According to r2SCAN+rVV10, AlMe3 adsorbed on β-Si3N4(0001) with 6.0 F and 6.0 NH per nm² (coverage 0.67 per nm², intact) (remark: not checked against measurements; at best metastable, as a reacted form is lower in r2SCAN+rVV10) has an adsorption energy (against half a free Al2Me6 molecule) of -0.17 eV.
According to RPBE on rescaled r2SCAN geometries, a suspended (100)-oriented film, 0.64 nm in thickness, of Mo2N (space group I4_1/amd) (3-monolayer film, J ∥ [001], 300 K) (remark: not checked against measurements) has a ballistic conductance per width of 4.77 G₀/nm, a ballistic conductance per cross-sectional area of 0.575 ×10¹⁵ S/m², a ratio to the bulk's ballistic conductance per area of 0.665 and a ratio to the bulk's conductivity (at the same constant relaxation time) of 0.446.
According to LAK on r2SCAN geometries, an O atom (bonded to 1 In and 2 Zn at 1.88 to 2.06 Å) in amorphous In-Ga-Zn oxide (In:Ga:Zn = 1:1:2) (defect-free, quenched sample 3) (remark: such values missed their lab check; a learned potential made the glass) has a quadrupole coupling C_Q of ¹⁷O of 3.65 MHz.
According to transition-state theory with Eckart tunneling on PW6B95-D3(BJ)//ωB97X-D3(BJ), the gas-phase reaction Zn(CH3)2 + HCl → Zn(CH3)Cl + CH4 (remark: the same calculation in ωB97M-V missed its lab check on rates) has a log10 of the rate constant in cm³ molecule⁻¹ s⁻¹ (100 °C, high-pressure limit) of -16.6, a log10 of the rate constant in cm³ molecule⁻¹ s⁻¹ (200 °C, high-pressure limit) of -15.7, a log10 of the rate constant in cm³ molecule⁻¹ s⁻¹ (300 °C, high-pressure limit) of -15.1 and a log10 of the rate constant in cm³ molecule⁻¹ s⁻¹ (400 °C, high-pressure limit) of -14.6.
At the ωB97X-D3(BJ) level, gaseous GaH2(NMe3) (name: dihydrido(trimethylamine)gallium) shows a Hirshfeld charge on the Ga atom of 0.05 e, a Hirshfeld charge on each lone H on the central Ga of -0.16 e, a Hirshfeld charge on the trimethylamine ligand of 0.27 e, a Hirshfeld spin population on the Ga atom of 0.76, a Hirshfeld spin population on each lone H on the central Ga of 0.07 and a Hirshfeld spin population on the trimethylamine ligand of 0.1.
At the r2SCAN+rVV10 level, the band of the bend of GeH bonded to Ge and two Si (2 modes per cell) at the reacting site after the step SiH2Cl2(g) → SiHCl2* + H* (at two bonded surface atoms (bare Ge and bare Ge)) on otherwise H-passivated (110) surface of Si (A_cell = 1.3 nm²) (remark: the product may have lower forms) shows a harmonic wavenumber of the band's lowest mode of 579 cm-1 and a harmonic wavenumber of the band's highest mode of 588 cm-1.
At the PBEsol (partly with r2SCAN force constants) + T-matrix and Boltzmann transport level, Si on the P site (Si_P) in cubic BP (charge -1, defect conc. 1E20 cm-3, w/o free-carrier scattering) (remark: the same calculation in r2SCAN missed its lab check on dopants that give free carriers; the change in the bonds probably reaches beyond the atoms calculated) shows a reduction of the lattice thermal conductivity at 300 K of 7.6 % and an added thermal resistivity at 300 K of 0.17 m K/kW.
At the rev-vdW-DF2 level, the step Si2H6* + F* → SiH3SiH2* + HF* on Ir(111) with a preadsorbed F coverage of 7.8 nm⁻² (lateral cell area: 1.03 nm²) (remark: this method missed its lab check on clean surfaces' barriers; an adsorbed state may be short-lived; only a state on top of the layer, and a chemisorbed one may have been missed; it may split as it lands; only an estimate, as no saddle converged; a reactant or product has no intact minimum; the top lies below the separated reactants or products) shows an activation barrier from the separately adsorbed reactants of -0.66 eV.